Simulation summary

When ScLu2AlO6 [C2/m, monoclinic] is calculated with DFT-r2SCAN, the atomic volume is 11.1 Å³ per atom.

We ran DFT-HSE06 on Zr2PdAl3 [R-3m] (-1.5% uniaxial strain along [1-100]) (remark: without LO-TO splitting) and found that its highest phonon wavenumber at q = 0 (without LO–TO splitting) is 463 cm-1.

When TlMgBiBr6 [P312, trigonal] is calculated with LAK, the atomic volume is 36.2 Å³ per atom.

When CsCl-type CoSi [Pm-3m] (+6.75% shear strain between [001] and [110]) is calculated with OFR2, the magnetic moment is 0.35 μB per atom.

When Li2Sc2STe3 [C2, monoclinic] is calculated with DFT-PBEsol (remark: without LO-TO splitting), the highest phonon wavenumber at q = 0 (without LO–TO splitting) is 331 cm-1.

We ran DFT (LDA) on PbGe [Cm, monoclinic] (on the lattice of SnGe) and found that its near-Fermi-level density of states (DOS, window half-width ≈ 0.2 eV) is 0.373 states/eV per atom.

We ran PET-OMat-S (machine-learned potential) on TaNbSi2C4 [P3m1, trigonal] and found that its polycrystalline shear modulus in the Voigt-Reuss-Hill approximation is 80.77 GPa, its VRH Young's modulus is 211.8 GPa, its elastic constant C11 is 335.4 GPa, its elastic constant C12 is 125.5 GPa, its elastic constant C13 is 87.11 GPa and its elastic constant C33 is 412.6 GPa.

When TaNbMoRh [F-43m, cubic] is calculated with DFT-PBEsol, the near-Fermi-level density of states (DOS, window half-width ≈ 0.2 eV) is 0.970 states/eV per atom, the average Fermi velocity is 3.516 10⁵ m/s, the polycrystalline shear modulus in the Voigt-Reuss-Hill approximation is 91.79 GPa, the VRH Young's modulus is 244.7 GPa, the elastic constant C11 is 368.0 GPa and the elastic constant C12 is 182.3 GPa.

When La3CoSb [Pm-3m, cubic] is calculated with DFT-HSE06 (remark: without LO-TO splitting), the highest phonon wavenumber at q = 0 (without LO–TO splitting) is 132 cm-1.

When Sr2N2Cl [C2/c, monoclinic] (-3% biaxial strain in the (001) plane) is calculated with DFT-PBEsol, the near-Fermi-level density of states (DOS, window half-width ≈ 0.2 eV) is 0.447 states/eV per atom, the strain energy is 10.94 meV atom⁻¹ and the ⟨σ∥⟩ (tension positive) is -3.212 GPa.

When ScIn2AlN4 [Amm2, orthorhombic] (at 4 GPa) is calculated with PBE0, the calculated Eg (direct) is 3.158 eV.

We ran TPSS on Mg2AgAlSe4 [I-42m, tetragonal] (+0.8% biaxial strain in the (001) plane) and found that its strain energy is 0.445 meV atom⁻¹ and its ⟨σ∥⟩ (tension positive) is 0.347 GPa.